| crystal | symmetry | case | theory | remark | isotropic ¹⁷⁷Hf hyperfine coupling a [MHz] | axial ¹⁷⁷Hf hyperfine coupling b (A∥ = a + 2b) [MHz] |
|---|---|---|---|---|---|---|
| monoclinic hafnium oxide | - | interstitial Fe, charge +3, spin 3/2, about Ci symmetry, nucleus: Hf with 7 O at 2.03 to 2.23 Å, 3.01 Å from the atom with the most spin, mean of 2 alike | r2SCAN on HSE06 geometries | hardly checked against measurements for such a metal; the isotropic part lacks core polarization | 4.84 | 0.41 |
| HZO | Pc | Fe at the Hf position, polar orthorhombic phase, Hf and Zr in alternate (001) planes, charge +2, spin 2, about C1 symmetry, nucleus: Hf with 7 O at 2.10 to 2.23 Å, 3.7 Å from the atom with the most spin | HSE06 hybrid DFT | hardly checked against measurements for such a metal; a lower, rearranged state exists; the ground state is unsure; the isotropic part lacks core polarization | -2.76 | -0.08 |
| zircon-type hafnium silicate | - | Ge at the Hf position, charge -1, spin 1/2, about C2v symmetry, nucleus: Hf with 8 O at 2.10 to 2.26 Å, 6.59 Å from the atom with the most spin, mean of 4 alike | HSE06 hybrid DFT | this charge is never the stable one; the isotropic part lacks core polarization | 3.03 | 0.20 |
| quartz (silica) | P3221 | Hf at the Si position paired with interstitial H, charge 0, spin 1/2, about C1 symmetry, nucleus: Hf with 4 O at 1.91 to 1.93 Å and 1 H at 2.34 Å, part of the defect, 2.34 Å from the atom with the most spin | DD-PBE0 on HSE06 geometries | this charge is never the stable one; the isotropic part lacks core polarization | -1.33 | 4.08 |